DFT results

Task: estimate the PBEsol result for Rh7Li [Fm-3m].
Answer: lowest q = 0 optical phonon frequency ν_opt (minus sign if imaginary) 109.3 cm⁻¹

Task: estimate the PET-OMat-S (machine-learned potential) result for monoclinic Cu2CdGeS3Se [No. 8].
Answer: lowest q = 0 optical phonon frequency ν_opt (minus sign if imaginary) 50.78 cm⁻¹

Task: estimate the MACE-MPA-0 (machine-learned potential) result for monoclinic NiAu2 [No. 12].
Answer: lowest q = 0 optical phonon frequency ν_opt (minus sign if imaginary) 60.27 cm⁻¹

Q: What does PBEsol give for tetragonal LuPd5Al4 [No. 123]?
A: The lowest q = 0 optical phonon frequency ν_opt (minus sign if imaginary) is 55.66 cm⁻¹.

Q: What does r2SCAN give for a two-dimensional (2D) nanosheet of dipotassium oxide (K2O) (in the unit cell of Tl2O)?
A: The lowest q = 0 optical phonon frequency ν_opt (minus sign if imaginary) is 141.2 cm⁻¹.

Task: estimate the MACE-MPA-0 (machine-learned potential) result for trigonal Na2PdNiH6 [No. 164].
Answer: lowest q = 0 optical phonon frequency ν_opt (minus sign if imaginary) 76.86 cm⁻¹

Q: What does SevenNet-0 (machine-learned potential) give for SnSi7 [P-4m2] (on the lattice of GeSi7)?
A: The lowest q = 0 optical phonon frequency ν_opt (minus sign if imaginary) is 93.44 cm⁻¹.

Q: What does PBEsol give for monoclinic Ta4Mo3 [No. 12]?
A: The lowest q = 0 optical phonon frequency ν_opt (minus sign if imaginary) is 100.4 cm⁻¹.

Task: estimate the PET-OMat-S (machine-learned potential) result for monoclinic Ag2HfSe3 [No. 12].
Answer: lowest q = 0 optical phonon frequency ν_opt (minus sign if imaginary) 10.58 cm⁻¹

Task: estimate the EAM (force field) result for tetragonal ZrPd4Au4 [No. 139].
Answer: lowest q = 0 optical phonon frequency ν_opt (minus sign if imaginary) 60.93 cm⁻¹

Task: estimate the SevenNet-l3i5 (machine-learned potential) result for tetragonal ordered V3W0.5Mo0.5 [No. 123].
Answer: lowest q = 0 optical phonon frequency ν_opt (minus sign if imaginary) 94.12 cm⁻¹

Q: What does PET-OMat-S (machine-learned potential) give for CaNiSi3 [Cmmm]?
A: The lowest q = 0 optical phonon frequency ν_opt (minus sign if imaginary) is 74.46 cm⁻¹.

Q: What does AM05 give for tetragonal CuGaBr4 [No. 82]?
A: The lowest q = 0 optical phonon frequency ν_opt (minus sign if imaginary) is 35.72 cm⁻¹.

Task: estimate the PBEsol result for rhombohedral V5C4N [No. 166].
Answer: lowest q = 0 optical phonon frequency ν_opt (minus sign if imaginary) 133.3 cm⁻¹

Q: What does PBEsol give for Nb8Si [I4/mmm]?
A: The lowest q = 0 optical phonon frequency ν_opt (minus sign if imaginary) is 77.68 cm⁻¹.

Q: What does PET-OMat-S (machine-learned potential) give for hexagonal Ti4ZrSiN2 [No. 187]?
A: The lowest q = 0 optical phonon frequency ν_opt (minus sign if imaginary) is 28.92 cm⁻¹.

Task: estimate the PBEsol result for rhombohedral ZnH12TeO9 [No. 146].
Answer: lowest q = 0 optical phonon frequency ν_opt (minus sign if imaginary) 81.43 cm⁻¹, orientationally averaged electronic relative permittivity εr,∞ 2.944, direction-averaged n(0) 1.716 and birefringence Δn (ne − no) -0.008

Q: What does EAM (force field) give for tetragonal Cu4Ag5 [No. 139]?
A: The lowest q = 0 optical phonon frequency ν_opt (minus sign if imaginary) is 70.21 cm⁻¹.

Q: What does MACE-MPA-0 (machine-learned potential) give for tetragonal Zr3VCN3 [No. 123] (remark: not the ground state)?
A: The lowest q = 0 optical phonon frequency ν_opt (minus sign if imaginary) is 112.2 cm⁻¹.

Q: What does r2SCAN give for hexagonal ordered Ta0.5Nb0.5C [No. 187] (pressurized to 10 GPa)?
A: The lowest q = 0 optical phonon frequency ν_opt (minus sign if imaginary) is 164.7 cm⁻¹.

Q: What does HSE06+D3 give for orthorhombic C8H10 [No. 61]?
A: The lowest q = 0 optical phonon frequency ν_opt (minus sign if imaginary) is 15.97 cm⁻¹.

Q: What does SevenNet-0 (machine-learned potential) give for cubic ZrRuCo4 [No. 216]?
A: The lowest q = 0 optical phonon frequency ν_opt (minus sign if imaginary) is 84.13 cm⁻¹.

Task: estimate the PBEsol result for Hf2VRu [P4/mmm] (remark: not the ground state).
Answer: lowest q = 0 optical phonon frequency ν_opt (minus sign if imaginary) 95.68 cm⁻¹

Q: What does PET-OMat-S (machine-learned potential) give for Co2Al3Ni3 [Pm]?
A: The lowest q = 0 optical phonon frequency ν_opt (minus sign if imaginary) is 114.6 cm⁻¹.

Q: What does r2SCAN give for trigonal ordered Rb0.5K2.5P [No. 156]?
A: The lowest q = 0 optical phonon frequency ν_opt (minus sign if imaginary) is 51.37 cm⁻¹.

Task: estimate the optB88-vdW result for cubic Sc4Po3Te [No. 221].
Answer: lowest q = 0 optical phonon frequency ν_opt (minus sign if imaginary) -46.64 cm⁻¹

Task: estimate the HSE06 result for trigonal ZnIrF6 [No. 163].
Answer: lowest q = 0 optical phonon frequency ν_opt (minus sign if imaginary) 40.18 cm⁻¹

Q: What does r2SCAN give for trigonal ordered In0.5Ga0.5As [No. 156] (in the unit cell of InGaSb2)?
A: The lowest q = 0 optical phonon frequency ν_opt (minus sign if imaginary) is 58.10 cm⁻¹.

Task: estimate the rev-vdW-DF2 result for hexagonal scandium polonide (ScPo) [No. 194].
Answer: lowest q = 0 optical phonon frequency ν_opt (minus sign if imaginary) 70.11 cm⁻¹

Task: estimate the PBEsol result for cubic Ta2MoFe [No. 225].
Answer: lowest q = 0 optical phonon frequency ν_opt (minus sign if imaginary) 159.2 cm⁻¹

Q: What does PBEsol give for orthorhombic Li2CdSiSe2Te2 [No. 42]?
A: The lowest q = 0 optical phonon frequency ν_opt (minus sign if imaginary) is 39.16 cm⁻¹.

Q: What does HSE06 give for hcp lutetium (under uniaxial strain of -1.5% in the [11-20] direction)?
A: The lowest q = 0 optical phonon frequency ν_opt (minus sign if imaginary) is 63.26 cm⁻¹.